Calculated properties

Task: estimate the GGA-PBE result for kesterite-type copper nickel tin sulfide.
Answer: density 4.62 g/cm³, energy above competing phases 39 meV/atom, cohesive energy 3.72 eV/atom and states at Fermi level 0.71 per eV per atom

Task: estimate the r2SCAN+rVV10 result for IMo2NbTe5 (R3m).
Answer: density 7.33 g/cm³ and energy above competing phases 32 meV/atom

Task: estimate the GGA-PBE result for Cr4ReB5 (Cmcm).
Answer: density 8.53 g/cm³, energy above competing phases 45 meV/atom, cohesive energy 6.01 eV/atom and states at Fermi level 0.66 per eV per atom

Task: estimate the r²SCAN result for Cu3MnFeS4 (copper manganese iron sulfide) (I-42m).
Answer: density 4.54 g/cm³, energy above competing phases 36 meV/atom and cohesive energy 4.02 eV/atom

Task: estimate the r2SCAN+U result for Rb2LiNiF6 (rubidium lithium nickel fluoride) (C2/m).
Answer: density 3.73 g/cm³ and energy above competing phases 63 meV/atom

Task: estimate the r²SCAN result for ZrMoGe (zirconium molybdenum germanide) (Pnma).
Answer: density 8.23 g/cm³, cohesive energy 5.72 eV/atom and states at Fermi level 0.40 per eV per atom

Task: estimate the r²SCAN result for Sc2ZrSi2 (scandium zirconium silicide) (Pmc21) (without spin polarization).
Answer: density 4.14 g/cm³, cohesive energy 5.43 eV/atom and states at Fermi level 0.86 per eV per atom

Q: What does r²SCAN give for H5N2Na (Cc)?
A: The density is 1.20 g/cm³, the energy above competing phases is 31 meV/atom and the cohesive energy is 3.14 eV/atom.

Task: estimate the r²SCAN result for TaNbO4I2 (Pm).
Answer: density 6.20 g/cm³, energy above competing phases 7 meV/atom and cohesive energy 5.78 eV/atom

Task: estimate the r2SCAN+D4 result for (C4H8O2)(Br2)2 (C2/m).
Answer: density 2.08 g/cm³ and energy above competing phases 273 meV/atom

Q: What does GGA-PBE give for TaNbTe (tantalum niobium telluride) (P4/nmm)?
A: The density is 9.85 g/cm³, the energy above competing phases is -3 meV/atom, the cohesive energy is 6.13 eV/atom and the states at Fermi level is 1.05 per eV per atom.

Q: What does r2SCAN+rVV10 give for rosiaite-type manganese antimonate?
A: The density is 6.07 g/cm³, the energy above competing phases is 46 meV/atom and the cohesive energy is 4.62 eV/atom.

Task: estimate the r2SCAN+rVV10 result for CsInBr3 (cesium indium bromide) (P-3m1).
Answer: density 3.87 g/cm³, energy above competing phases 58 meV/atom and cohesive energy 2.95 eV/atom

Task: estimate the r²SCAN result for hexagonal lanthanum bromide.
Answer: density 4.94 g/cm³, energy above competing phases -254 meV/atom and cohesive energy 4.28 eV/atom
Measurements on LaBr3 (P63/m) find a density of 5.057 g/cm³ (298 K) and a cohesive energy of 4.32 eV per atom (heats of formation).

Q: What does r²SCAN give for As2Na2SSe3 (P1)?
A: The density is 3.72 g/cm³, the energy above competing phases is 9 meV/atom and the cohesive energy is 2.97 eV/atom.

Task: estimate the GGA-PBE result for Mn3FeGe4 (R3).
Answer: density 7.99 g/cm³, energy above competing phases 25 meV/atom, cohesive energy 4.04 eV/atom and states at Fermi level 0.45 per eV per atom